First-principles data

tetragonal (P4mm) PbZr0.5Ti0.5O3(001) sandwiched between SrO-terminated SrRuO3(001) electrodes under short-circuit conditions, 17 cation planes thick, ending in (Zr,Ti)O2, ordered alloy, cubic perovskite SrRuO3 strained to fit the film, abrupt single-domain model
functional: RPBE on r2SCAN+rVV10 geometries
remark: the same calculation in r2SCAN+rVV10 missed its lab check; sensitive to spin; a band edge is near the Fermi level in r2SCAN+rVV10, so carriers may spill into the film; includes any change in the interface's bonding
change in the electron barrier on polarization switching (pointing away from the electrode minus toward it): 1.86 eV

gaseous NS, name: nitrogen monosulfide
functional: ωB97M-V//ωB97X-D3(BJ)
S 3p share of the extra electron's orbital in the relaxed anion: 48 %
N 2p share of the extra electron's orbital in the relaxed anion: 48 %
share of the extra electron's orbital in the relaxed anion that lies outside the free atoms' occupied shells: 4 %
root-mean-square radius of the extra electron's orbital in the relaxed anion: 1.6 Å

polar orthorhombic hafnium dioxide in No. 29, Si_Hf-Si_Hf pair, global-minimum configuration found for each charge state
functional: DFT-HSE06
remark: not checked against measurements
lowest principal value of the elastic dipole (positive if it expands the crystal) (charge -2, Fermi level at the valence band top): 11.3 eV
middle principal value of the elastic dipole (positive if it expands the crystal) (charge -2, Fermi level at the valence band top): 14.7 eV
highest principal value of the elastic dipole (positive if it expands the crystal) (charge -2, Fermi level at the valence band top): 16.6 eV

the reaction tmm* → CH2C(CH)CH2* + H* on Al-terminated θ-CuAl2(001), tmm: trimethylenemethane
functional: harmonic transition-state theory on optB88-vdW//rev-vdW-DF2
remark: the same calculation in rev-vdW-DF2 missed its lab check on barriers; the surface itself rearranges
log10 of the forward rate constant in s⁻¹ (200 °C): -4.4
log10 of the forward rate constant in s⁻¹ (300 °C): -1.3
log10 of the forward rate constant in s⁻¹ (400 °C): 0.9
log10 of the backward rate constant in s⁻¹ (300 °C, per site at unit coverages): 3.2

yttrium- and titanium-doped Pca2_1 Hf0.5Zr0.5O2 with the two dopants on 12.5% and 6.25% of the cation sites respectively and 3.12% of the O sites vacant for charge compensation, no applied stress, one quasirandom Hf13Zr13Y4Ti2O62 supercell, single-domain homogeneous reversal, Pbcm-mediated, O crossing from one side of the cation planes to the other
functional: HSE06 on r2SCAN+rVV10 geometries
theoretical band gap (at the transition state): 4.67 eV

low-density amorphous InGaZnO4 (5.24 g/cm³), Ga atom (bonded to 3 O and 1 H; to 4 O without the defect; 1.90 Å from the defect) at an O vacancy holding two H (charge +2; as one H on metal and a hydroxyl; the missing O was bonded to 2 Ga and 1 Zn; nearest metals Ga at 1.7 Å, Ga at 1.9 Å, In at 4.0 Å, Ga at 4.0 Å and Zn at 4.2 Å)
functional: LAK on r2SCAN geometries
remark: such values missed their lab check; a learned potential made the glass
quadrupole coupling C_Q of ⁷¹Ga: 39.3 MHz

aqueous conversion of [Fe(NH3)2(OH)(H2O)2]⁺ (trigonal bipyramidal, quintet) to [Fe(NH3)2(OH)(H2O)]⁺ (tetrahedral, quintet), reaction balanced with liquid water
functional: ωB97M-V/SMD//B3LYP-D4 with no outer waters
remark: not checked against measurements
standard Gibbs energy change at 25 °C: 6.2 kJ/mol

zinc-blende GaP in F-43m, vacancy of Ga next to interstitial H, in its lowest form at each charge
functional: DD-r2SCAN
remark: not checked against measurements
relaxation volume (charge -1, Fermi level at the valence band top): -4.4 Å³
relaxation volume (charge -1, Fermi level at the conduction band bottom): -1.5 Å³
slope of the formation energy with tensile biaxial strain in the (001) plane (charge -1, Fermi level at the valence band top, minimum over orientations): 4 meV/%
slope of the formation energy with tensile biaxial strain in the (001) plane (charge -1, Fermi level at the valence band top, maximum over orientations): 41 meV/%
slope of the formation energy with tensile strain under uniaxial stress along [110] (charge -1, Fermi level at the valence band top, minimum over orientations): -17 meV/%
slope of the formation energy with tensile strain under uniaxial stress along [110] (charge -1, Fermi level at the valence band top, maximum over orientations): 33 meV/%

OH on Se's site in free-standing monolayer 1T-HfSe2
functional: DFT-HSE06
remark: such values missed their lab check
transition level above valence band (+1/-1): 1.12 eV
transition level below conduction band (+1/-1): 0.24 eV
transition level relative to the vacuum level (+1/-1): -5.02 eV

a free-standing (001) film of 6 cation layers cut from polar orthorhombic (Pca21) Hf0.5Zr0.5O2, polar axis c, Hf and Zr in alternate planes, at +3% biaxial strain, with 1 × (OH⁻ added on the positive face and H⁺ added on the negative face) per 28 Å² cell
functional: r2SCAN+rVV10
remark: not checked against measurements
mean bond length of O bound to 2 cations (at the polarization's negative face): 2.01 Å
mean Bader charge of O bound to 2 cations (at the polarization's negative face): -1.23 e
mean bond length of O bound to 3 cations (at the polarization's negative face): 2.20 Å
mean Bader charge of O bound to 3 cations (at the polarization's negative face): -1.35 e
mean bond length of O bound to 4 cations (at the polarization's negative face): 2.20 Å
mean Bader charge of O bound to 4 cations (at the polarization's negative face): -1.33 e

non-crystalline SiO2 with 4.1 surface OH groups per square nanometer, reaction O-H* + Ru(tmm)(CO)3 → O-Ru(CO)3(tmm·H)* (Ru(tmm)(CO)3 = tricarbonyl(trimethylenemethane)ruthenium) at a full inhibitor layer of butyl(dimethylamino)dimethylsilane (bound by SiMe2(nBu)(NMe2) + H* → SiC6H15* + C2H7N; 2.1 per nm²), less one molecule per cell,, A = 1.45 nm², P = 10 Pa
functional: transition-state theory on rev-vdW-DF2//r2SCAN+rVV10
remark: not checked against measurements; from a constrained structure, not a true saddle; one patch of a glass that a learned potential made; the product can fall back, so it assumes a further step that takes 1 s; the slab has a lower form; with estimated vibrations
log10 of the net rate per site in s⁻¹, ignoring competing reactions (150 °C): -10.3
log10 of the net rate per site in s⁻¹, ignoring competing reactions (250 °C): -11.0
log10 of the net rate per site in s⁻¹, ignoring competing reactions (350 °C): -11.5

unimolecular decomposition MgClBr⁻ → Cl + MgBr⁻ in vacuum
functional: ωB97M-V//ωB97X-D3(BJ)
remark: not checked against measurements
dissociation energy at 0 K: 4.08 eV

gaseous InCl3(OMe2), name: trichloro(dimethyl ether)indium
functional: PBE0-D3(BJ)//ωB97X-D3(BJ)
remark: not checked against measurements
vertical ionization energy: 10.63 eV
adiabatic ionization energy: 9.93 eV
vertical electron affinity: 0.29 eV
adiabatic electron affinity: 1.58 eV
anion vertical detachment energy: 2.71 eV

substrate-free ZrO2 film 6 cation layers thick, cut parallel to the (010) plane of the monoclinic P21/c crystal, before adsorption
functional: r2SCAN+rVV10
remark: not checked against measurements
polar displacement of the cations relative to the anions in the film's middle (in-plane magnitude): 0.046 Å
polar displacement of the cations relative to the anions in the film's middle (out-of-plane magnitude): 0.000 Å

Sc-doped wurtzite GaN with Sc on 33.3% of cation sites, (0001) film, equibiaxial strain +3%, one SQS realization, cell contents Ga32Sc16N48
functional: DFT-PBEsol
remark: not checked against measurements
electromechanical coupling kt²: 25.4 %

bilayer of a-HfO2 on top of a-InGa3Zn2O8, mean line of the regular Zn atoms inside the amorphous InGa3Zn2O8 in a stack
functional: PBEsol ΔSCF on HSE06 geometries
remark: one small model of the interface
core-level Zn 2p3/2 binding energy (from the valence band maximum of amorphous InGa3Zn2O8, calibrated to one measured line): 1019.91 eV